## a-In–Ga–Zn–O with cation ratio In:Ga:Zn = 1:4:1, O vacancy holding one H (charge 0; as H on metal; the missing O was bonded to 1 In, 1 Ga and 1 Zn; nearest metals Ga at 1.7 Å, In at 1.8 Å, Zn at 2.1 Å, Ga at 3.5 Å and Zn at 3.6 Å)
r2SCAN results
remark: not checked against measurements; a learned potential made the glass; it may ionize in a larger cell; this form is never the stable one in HSE06
standard deviation of the full EPR spectrum due to In, Ga and H hyperfine splittings: 183.3 mT
overall ESR hyperfine broadening from In, Ga and H nuclei (standard deviation σ, single dominant nucleus excluded): 48.4 mT
spin participation ratio (as a fraction of a cell of about 170 atoms): 0.052

## single Na atom on S-deficient freestanding monolayer 1T-PtS2, with a closest pair of S atoms removed from the top and bottom surfaces, adatom at its binding site
r2SCAN+rVV10 results
remark: this method missed its lab check
d⊥ from the sheet mid-plane: 2.49 Å

## dissociative ionization of gaseous Ru(OAc)2 to Ru(OAc)⁺ + OAc + 2e⁻ by electron impact
PBE0-D3(BJ)//ωB97X-D3(BJ) results
remark: not checked against measurements
thermochemical onset at 0 K: 11.75 eV

## gas-phase dissociative ionization e⁻ + MoCpCl → MoCl⁺ + Cp + 2 e⁻
r2SCAN-D4//ωB97X-D3(BJ) results
remark: not checked against measurements
thermochemical onset at 0 K: 11.91 eV

## amorphous Si3N4 slab terminated by NH2 (4.3 nm⁻²) and NH (4.3 nm⁻²), surface Si atom (bonded to 4 N, and to N of the adsorbate; 1.7 Å below the adsorbate-free surface's top heavy atom) beside intact adsorbed NH3, surface concentration Γ = 0.86 nm⁻²
r2SCAN on r2SCAN+rVV10 geometries results
remark: one small patch, and a learned potential made the glass; the surface is metastable, as it has a lower form
Bader atomic charge q(Si) in the electronic ground state: 3.06 e
Bader atomic charge q(Si) in the core-hole final state, hole charge counted: 2.88 e

## isolated Cu adatom on a pseudomorphic Ag monolayer on W(110)
transition-state theory on r2SCAN+rVV10 results
remark: not checked against measurements; the clean slab's structure differs between functionals; the added element's arrangement is assumed
rate constant k_hop(25 °C) per path, easiest direction: 1.9e+07 s⁻¹
rate constant k_hop(100 °C) per path, easiest direction: 2e+08 s⁻¹
rate constant k_hop(250 °C) per path, easiest direction: 2.9e+09 s⁻¹
rate constant k_hop(400 °C) per path, easiest direction: 1.3e+10 s⁻¹

## amorphous SiO2 surface with an OH density of 4.1 nm⁻², reaction O-[C5H13O2Si]* + Hf(MeCp)2Me(OMe) → O-Hf(MeCp)2(OMe)* + [C5H13O2Si]Me (Hf(MeCp)2Me(OMe) = methoxo(methyl)bis(methylcyclopentadienyl)hafnium) at a full inhibitor layer of trimethoxy(propyl)silane (bound by Si(nPr)(OMe)3 + H* → SiC5H13O2* + CH4O; 2.8 per nm²), supercell area of 1.45 nm²
ωB97M-V//r2SCAN+rVV10 results
remark: not checked against measurements; from a constrained structure, not a true saddle; one patch of a glass that a learned potential made; the slab has a lower form
energy of the transition state with respect to the separated reactants: 2.90 eV
activation energy Ea referenced to the adsorbed state: 3.72 eV

## ion-pair production in the gas phase (e + SO2Cl2 → SOCl2⁺ + O⁻ + e)
ωB97M-V//ωB97X-D3(BJ) results
remark: not checked against measurements
thermochemical onset at 0 K: 13.22 eV

## gas-phase reaction Sn(iPr-fmd)2 → Sn(iPr-fmd) + iPr-fmd, iPr-fmd: N,N'-diisopropylformamidinato
r2SCAN-D4//PBE0-D3(BJ) results
remark: not checked against measurements
bond strength as the dissociation enthalpy at T = 298 K: 286.4 kJ mol⁻¹

## silicon (Si), S_Si defect, net magnetization 0 μB (q = +2), 1 μB (q = +1)
HSE06 results
remark: such energies were too low in their lab check
vertical luminescence energy for conduction-band electron capture, initial defect charge +2: 0.58 eV
vertical excitation energy from the defect level to the CBM, initial charge state +1: 0.63 eV
vertical optical emission energy, defect to valence band, charge +1 before capture: 0.50 eV
Franck-Condon photoionization energy for hole release from charge +2: 0.56 eV

## polar orthorhombic zirconia, Hf_Zr defect
DD-RSH-CAM results
remark: the carriers may be the host's own; a charge may not be stable
upper limit of the stable charge-state range: 2 e

## gaseous SeH(OiPr), name: hydrido(isopropoxo)selenium
ωB97M-V without VV10//ωB97X-D3(BJ) results
dipole moment: 1.48 D